Crystal & Functional & new Sn–P bond length in the first product [Å] & Mayer bond order of the new Sn-P bond in the first product & Hirshfeld atomic charge of tin in product 1 [e] & Length of the newly formed H–Cl bond in the second product [Å] & MBO of the newly formed H–Cl bond in product 2 \\
\hline
gas-phase formation of Sn(PH$_2$)Cl$_3$ and HCl from SnCl$_4$ and PH$_3$ by protonolysis & ωB97X-D3(BJ) & 2.45 & 1.02 & 0.48 & 1.28 & 0.99 \\